Simulation summary

[rev-vdW-DF2] MoS6Sn2 (R-3, No. 148), -1% uniaxial strain along [0001]: strain energy = 0.158 meV per atom, uniaxial stress (tension positive) = -0.254 GPa
[MACE-MPA-0 (machine-learned potential)] LuNO2Zr (Pmma, No. 51) (remark: without LO-TO splitting): top zone-centre optical mode = 930 cm^-1
[PBE] HfSi2Ta2V (Amm2, No. 38), at 6 GPa: average volume per atom = 15.9 Å3/atom
[SevenNet-0 (machine-learned potential)] AlGaIn2Se6 (P-6m2, No. 187) (remark: without LO-TO splitting): top zone-centre optical mode = 323 cm^-1